formula & space group & case & functional & remark & log₁₀(N_vac/N_host) for a trapped P fraction of 0.5 at T = 100 °C & log₁₀(N_vac/N_host) for a trapped P fraction of 0.5 at T = 400 °C & log₁₀(N_vac/N_host) for a trapped P fraction of 0.5 at T = 800 °C \\
\hline
HfN & Fm-3m & P trapped at a vacancy of N & r²SCAN+rVV10 on rescaled r²SCAN geometries & not checked against measurements; the small cell strains the interstitial, raising its energy & -79.5 & -43.8 & -27.3 \\